DFT results

| Compound | Case | Functional | Remark | Result |
|---|---|---|---|---|
| F on O's site in amorphous InGaZnO4 | at an O site originally bonded to Ga at 1.84 Å, Zn at 1.96 Å, In at 2.19 Å | HISS | a learned potential made the glass; not checked against measurements; one site in one model | O vacancy filling energy relative to ½F2 (q = 0 empty, q = +1 filled, E_F at the CBM, negative if exothermic) -5.00 eV; O vacancy filling energy relative to ½F2 (q = +2 empty, q = +1 filled, E_F at the CBM, negative if exothermic) -4.79 eV |
| N on O's site in amorphous In-Ga oxide (In:Ga = 3:1) | at an O site originally bonded to Ga at 1.95 Å, In at 2.14 Å, In at 2.26 Å, In at 2.45 Å | HSE06 (relaxed in HSE06) | a learned potential made the glass; not checked against measurements, and a related check on crystals missed; one site in one model | O vacancy filling energy relative to ½N2 (q = 0 empty, q = -1 filled, E_F at the CBM, negative if exothermic) 0.71 eV; O vacancy filling energy relative to ½N2 (q = +2 empty, q = -1 filled, E_F at the CBM, negative if exothermic) 1.01 eV |
| fluorine substituting for oxygen in amorphous gallium zinc oxide with Ga:Zn = 2:1 | O site originally coordinated by three Ga atoms at 1.89, 1.93 and 1.96 Å | HSE | a learned potential made the glass; not checked against measurements; one site in one model | O vacancy filling energy relative to ½F2 (q = 0 empty, q = +1 filled, E_F at the CBM, negative if exothermic) -4.70 eV; O vacancy filling energy relative to ½F2 (q = +2 empty, q = +1 filled, E_F at the CBM, negative if exothermic) -4.35 eV |
| O-site F dopant in amorphous InGaZnO (In/Ga/Zn = 3/1/1) | in place of an O atom that was bonded to four In atoms at 2.12, 2.24, 2.34 and 2.37 Å | DD-PBE0 | a learned potential made the glass; not checked against measurements; one site in one model; a lower form of another sort isn't counted | O vacancy filling energy relative to ½F2 (q = 0 empty, q = +1 filled, E_F at the CBM, negative if exothermic) -4.28 eV; O vacancy filling energy relative to ½F2 (q = +2 empty, q = +1 filled, E_F at the CBM, negative if exothermic) -3.92 eV |
| O-site F dopant in amorphous InGaZnO (In/Ga/Zn = 3/2/1) | oxygen site, original nearest neighbors: Ga 1.97 Å, In 2.12 Å, In 2.19 Å, In 2.22 Å | HISS | a learned potential made the glass; not checked against measurements; one site in one model | O vacancy filling energy relative to ½F2 (q = 0 empty, q = +1 filled, E_F at the CBM, negative if exothermic) -5.07 eV; O vacancy filling energy relative to ½F2 (q = +2 empty, q = +1 filled, E_F at the CBM, negative if exothermic) -5.46 eV |
| fluorine substituting for oxygen in amorphous indium gallium oxide with In:Ga = 1:2 | O site originally coordinated by three Ga atoms at 1.86, 1.87 and 2.06 Å | HISS | a learned potential made the glass; not checked against measurements; one site in one model | O vacancy filling energy relative to ½F2 (q = 0 empty, q = +1 filled, E_F at the CBM, negative if exothermic) -4.53 eV; O vacancy filling energy relative to ½F2 (q = +2 empty, q = +1 filled, E_F at the CBM, negative if exothermic) -4.84 eV |